Compound; Symmetry; Case; Method; Result
Ca10CuAg; I4/mmm; -; DFT (r2SCAN); average volume per atom 36.1 Å^3/atom
ordered Ta0.5Nb0.5BiO5; Amm2, #38; -; DFT-LDA; conduction-band effective mass 0.90 m_0
LaPd2In; R-3m; -; LDA+SOC; "D(E) averaged from about 0.2 eV below to about 0.2 eV above E_F 0.544 states/eV per atom; avg. Fermi velocity v_F 5.442 10⁵ m/s"
Al2Co3V; P4/mmm, #123; -2.4% uniaxial deformation along [001]; PET-OMat-S (machine-learned potential); "strain energy E_s 2.837 meV atom⁻¹; uniaxial stress (tension positive) -3.227 GPa"